First-principles data

compound  space group  case  theory  result
BaAgTeF  P4/nmm  -  hybrid DFT (HSE06)  electronic permittivity 5.52; refractive index 2.35; birefringence 0.299; reflectance below the gap 0.162; electronic polarisability 14.0 Å³ per formula unit
kröhnkite-type Na2Cd(SeO4)2·2H2O  -  -  DFT (r2SCAN)  rms displacement at 298 K (Na, a) 0.142 Å; rms displacement at 298 K (Na, b) 0.158 Å; rms displacement at 298 K (Na, c) 0.173 Å; rms displacement at 298 K (Cd, a) 0.111 Å; rms displacement at 298 K (Cd, b) 0.124 Å; rms displacement at 298 K (Cd, c) 0.114 Å
GaGeSe  R-3m  at 300 K  r2SCAN+rVV10  lattice thermal conductivity 14 W/(m K); isotopically pure lattice thermal conductivity 15 W/(m K); lattice thermal conductivity in 100 nm grains 7.0 W/(m K); lattice thermal diffusivity 8.6 mm²/s; isochoric heat capacity 1.61 MJ/(m³ K); heat capacity weighted anharmonic linewidth percent of frequency 0.63
Al3LaSrO7  Cmm2  -  DFT (r2SCAN)  vibrational free energy (50 K) 76 meV/atom; vibrational free energy (100 K) 75 meV/atom; vibrational free energy (200 K) 66 meV/atom; vibrational free energy (298 K) 51 meV/atom; vibrational free energy (600 K) -30 meV/atom; vibrational free energy (1000 K) -192 meV/atom